Simulation summary

Q: What does r2SCAN give for Fe at the Ga position neighboring Si at the Ga position in wurtzite GaN [P63mc] (charge +1, C1 symmetry, local vibrational mode: the 7th highest of 7, in a phonon gap)?
A: The kinetic energy distribution (KED) fraction for the Si atom in the defect is 0.41, the fractional contribution to the kinetic energy of the mode from one nitrogen atom located 1.79 Å from the defect silicon is 0.12, the fractional contribution to the kinetic energy of the mode from one nitrogen atom located 1.77 Å from the defect silicon is 0.07, the fraction of the mode's kinetic energy on an N atom 1.78 Å from the defect's Si (larger fraction of 2 such atoms) is 0.06, the fraction of the mode's kinetic energy on an N atom 1.78 Å from the defect's Si (smaller fraction of 2 such atoms) is 0.04 and the vibration angle of the defect's Si atom with respect to the c-axis is 12 deg.

Q: What does r2SCAN give for antisite Si on the C sublattice neighboring a C-site vacancy in 4H-SiC (4H polytype, charge 0, C1 symmetry, local vibrational mode: the highest of 2, in a phonon gap)?
A: The kinetic energy distribution (KED) fraction for the Si atom in the defect is 0.42, the kinetic-energy fraction of the mode carried by the higher-contributing of 2 Si atoms 2.17 Å from the defect's Si is 0.24, the fraction of the mode's kinetic energy on a Si atom 2.17 Å from the defect Si (smaller fraction of 2 such atoms) is 0.17 and the vibration angle of the defect's Si atom with respect to the c-axis is 26 deg.

Task: estimate the r2SCAN result for C at an interstitial site in β-Si3N4 (charge +3, Cs symmetry, local vibrational mode: the highest of 3).
Answer: kinetic energy distribution (KED) fraction for the C atom in the defect 0.65, fraction of the mode's kinetic energy on an N atom 1.44 Å from the defect's C (larger fraction of 2 such atoms) 0.12, fraction of the mode's kinetic energy on an N atom 1.44 Å from the defect's C (smaller fraction of 2 such atoms) 0.10, fractional contribution to the kinetic energy of the mode from one nitrogen atom located 1.42 Å from the defect carbon 0.04 and vibration angle of the defect's C atom with respect to the c-axis 4 deg

Task: estimate the r2SCAN result for B on Si's site next to N on Si's site in diamond cubic Si [Fd-3m] (charge -1, C3v symmetry, local vibrational mode: the 2nd highest of 2, 2-fold degenerate).
Answer: kinetic energy distribution (KED) fraction for the N atom in the defect 0.79, fraction of the mode's kinetic energy on a Si atom 1.84 Å from the defect's N atom (largest fraction among 3 such atoms) 0.07, squared amplitude of the normalized mass-weighted eigenvector on a Si atom 1.84 Å from the defect N, 2nd largest of 3 such values 0.07 and kinetic energy fraction of the mode localised on the 3rd largest contributor of the 3 Si neighbours at 1.84 Å from the defect N 0.07

Q: What does r2SCAN give for Ga at the Si position neighboring H at an interstitial site in alpha-quartz SiO2 [P3221] (charge 0, C1 symmetry, local vibrational mode: the only one, mainly a stretch of O-H)?
A: The kinetic energy distribution (KED) fraction for the H atom in the defect is 0.94, the fractional contribution to the kinetic energy of the mode from one oxygen atom located 0.98 Å from the defect hydrogen is 0.06 and the vibration angle of the defect's H atom with respect to the c-axis is 78 deg.

Task: estimate the r2SCAN result for H at an interstitial site in HfO2 [Pca21] (charge -1, C1 symmetry, local vibrational mode: the 3rd highest of 3).
Answer: kinetic energy distribution (KED) fraction for the H atom in the defect 0.90, fractional contribution to the kinetic energy of the mode from one oxygen atom located 2.14 Å from the defect hydrogen 0.04 and fractional contribution to the kinetic energy of the mode from one oxygen atom located 2.29 Å from the defect hydrogen 0.03

Q: What does r2SCAN give for Fe at the Ga position neighboring H at an interstitial site in beta-Ga2O3 (charge +1, at a 6-fold site of Ga, Cs symmetry, local vibrational mode: the highest of 3, mainly a stretch of O-H)?
A: The kinetic energy distribution (KED) fraction for the H atom in the defect is 0.91 and the fractional contribution to the kinetic energy of the mode from one oxygen atom located 1.06 Å from the defect hydrogen is 0.08.

Q: What does r2SCAN give for substitutional In neighboring H at an interstitial site in diamond-cubic Ge [Fd-3m] (at the measured lattice, charge 0, Cs symmetry, local vibrational mode: the highest of 3, mainly a stretch of Ge-H) (remark: the cell may be too small)?
A: The kinetic energy distribution (KED) fraction for the H atom in the defect is 0.99 and the vibration angle of the defect's H atom from a ⟨111⟩ direction is 7 deg.

Task: estimate the r2SCAN result for C on O's site next to interstitial H in HfZrO4 [Pc] (polar orthorhombic phase, Hf and Zr in alternate (001) planes, charge +3, at a 3-fold site of O, C1 symmetry, local vibrational mode: the 5th highest of 5, an asymmetric O-C-O stretch) (remark: the structure may be metastable in r2SCAN).
Answer: kinetic energy distribution (KED) fraction for the C atom in the defect 0.61, fractional contribution to the kinetic energy of the mode from one oxygen atom located 1.46 Å from the defect carbon 0.23, fractional contribution to the kinetic energy of the mode from one oxygen atom located 1.44 Å from the defect carbon 0.08 and kinetic energy distribution (KED) fraction for the H atom in the defect 0.03

Q: What does r2SCAN give for Ti at the Hf position neighboring H at an interstitial site in hafnon (HfSiO4) (charge +1, C1 symmetry, local vibrational mode: the highest of 4, mainly a stretch of O-H)?
A: The kinetic energy distribution (KED) fraction for the H atom in the defect is 0.94, the fractional contribution to the kinetic energy of the mode from one oxygen atom located 0.99 Å from the defect hydrogen is 0.06 and the vibration angle of the defect's H atom with respect to the c-axis is 89 deg.

Q: What does r2SCAN give for Al at the Zn position neighboring N at the O position in wurtzite ZnO (charge 0, Cs symmetry, local vibrational mode: the 5th highest of 9) (remark: may lie within the host's longitudinal optical band)?
A: The kinetic energy distribution (KED) fraction for the N atom in the defect is 0.77, the fraction of the mode's kinetic energy on an O atom 1.81 Å from the defect's Al (larger fraction of 2 such atoms) is 0.03, the fraction of the mode's kinetic energy on a Zn atom 1.94 Å from the defect's N atom (larger fraction of 2 such atoms) is 0.03, the fraction of the mode's kinetic energy on a Zn atom 1.94 Å from the defect's N atom (smaller fraction of 2 such atoms) is 0.03, the fraction of the mode's kinetic energy on an O atom 1.81 Å from the defect's Al (smaller fraction of 2 such atoms) is 0.02 and the vibration angle of the defect's N atom with respect to the c-axis is 89 deg.

Q: What does r2SCAN give for interstitial C in monoclinic ZrO2 [P21/c] (charge +4, C1 symmetry, local vibrational mode: the highest of 4) (remark: the structure may be metastable in r2SCAN)?
A: The kinetic energy distribution (KED) fraction for the C atom in the defect is 0.74, the fraction of the mode's kinetic energy on an O atom 1.28 Å from the defect's C (larger fraction of 2 such atoms) is 0.14 and the fraction of the mode's kinetic energy on an O atom 1.28 Å from the defect's C (smaller fraction of 2 such atoms) is 0.11.

Task: estimate the r2SCAN result for interstitial H next to interstitial H in C [Fd-3m] (charge 0, C3v symmetry, local vibrational mode: the 2nd highest of 3, shared by the defect's H and H).
Answer: proportion of the vibrational mode's kinetic energy carried by the defect H with the smaller separation from its closest C 0.72, fraction of the mode's kinetic energy on the defect H atom that is farther from its nearest C 0.22, squared amplitude of the normalized mass-weighted eigenvector on a C atom 1.01 Å from the defect H 0.05 and angle of the motion from a ⟨111⟩ direction (for the defect's H with the shorter distance to its nearest C) 0 degrees

Task: estimate the r2SCAN result for interstitial C in zinc-blende SiGe [F-43m] (an ordered alloy, charge 0, C2v symmetry, local vibrational mode: the highest of 3).
Answer: kinetic energy distribution (KED) fraction for the C atom in the defect 0.83, fraction of the mode's kinetic energy on a Si atom 1.79 Å from the defect's C atom (larger fraction of 2 such atoms) 0.09, fraction of the mode's kinetic energy on a Si atom 1.79 Å from the defect's C atom (smaller fraction of 2 such atoms) 0.09 and vibration angle of the defect's C atom from a ⟨110⟩ direction 0 deg

Q: What does r2SCAN give for Al at the In position neighboring C at the O position in bixbyite In2O3 [Ia-3] (charge +2, C1 symmetry, local vibrational mode: the 7th highest of 7, in a phonon gap) (remark: the structure may be metastable in r2SCAN)?
A: The fractional contribution to the kinetic energy of the mode from one indium atom located 2.85 Å from the defect aluminum is 0.18, the fractional contribution to the kinetic energy of the mode from one oxygen atom located 1.77 Å from the defect aluminum is 0.10, the kinetic energy distribution (KED) fraction for the Al atom in the defect is 0.10, the fraction of the mode's kinetic energy on an O atom 1.78 Å from the defect's Al (larger fraction of 2 such atoms) is 0.06, the fractional contribution to the kinetic energy of the mode from one oxygen atom located 1.28 Å from the defect carbon is 0.04 and the fraction of the mode's kinetic energy on an O atom 1.78 Å from the defect's Al (smaller fraction of 2 such atoms) is 0.04.

Task: estimate the r2SCAN result for P at the Se position neighboring a Se-site vacancy in 2H-WSe2 (2H polytype, at the measured lattice, charge 0, C3v symmetry, local vibrational mode: the highest of 2).
Answer: kinetic energy distribution (KED) fraction for the P atom in the defect 0.83, fraction of the mode's kinetic energy on a W atom 2.35 Å from the defect's P atom (largest fraction among 3 such atoms) 0.06, squared amplitude of the normalized mass-weighted eigenvector on a W atom 2.35 Å from the defect P, 2nd largest of 3 such values 0.05, kinetic energy fraction of the mode localised on the 3rd largest contributor of the 3 W neighbours at 2.35 Å from the defect P 0.05 and vibration angle of the defect's P atom with respect to the c-axis 3 deg

Task: estimate the r2SCAN result for Si on As's site next to Si on Ga's site in zinc-blende GaAs [F-43m] (charge 0, C3v symmetry, local vibrational mode: the 3rd highest of 4, 2-fold degenerate).
Answer: fraction of the mode's kinetic energy on the other of the two defect Si atoms 0.69, fraction of the mode's kinetic energy on one of the two Si atoms of the defect 0.10, fraction of the mode's kinetic energy on an As atom 2.41 Å from the defect's Si (largest fraction among 3 such atoms) 0.06, fractional contribution to the mode's kinetic energy from the 2nd largest contributor of 3 arsenic atoms 2.41 Å from the defect's silicon 0.06 and kinetic energy distribution (KED) fraction for the 3rd most contributing of 3 As atoms located 2.41 Å from the defect Si 0.05

Q: What does r2SCAN give for antisite P on the In sublattice neighboring Si at the In position in cubic InP [F-43m] (charge +1, Cs symmetry, local vibrational mode: the highest of 10 found about its light atoms, mainly a stretch of P-Si) (remark: the defect has a further local mode, which wasn't calculated; further local modes may be missing)?
A: The kinetic energy distribution (KED) fraction for the Si atom in the defect is 0.56, the squared amplitude of the normalized mass-weighted eigenvector on a P atom 2.21 Å from the defect Si is 0.39, the squared amplitude of the normalized mass-weighted eigenvector on a P atom 2.29 Å from the defect Si is 0.03 and the vibration angle of the defect's Si atom from a ⟨111⟩ direction is 12 deg.

Q: What does r2SCAN give for C at the S position neighboring Ti at the Mo position in molybdenite (MoS2) [P63/mmc] (2H polytype, at the measured lattice, charge -1, Cs symmetry, local vibrational mode: the 2nd highest of 3)?
A: The kinetic energy distribution (KED) fraction for the C atom in the defect is 0.89, the squared amplitude of the normalized mass-weighted eigenvector on a Mo atom 2.01 Å from the defect C is 0.06, the squared amplitude of the normalized mass-weighted eigenvector on a Mo atom 2.00 Å from the defect C is 0.03 and the vibration angle of the defect's C atom with respect to the c-axis is 86 deg.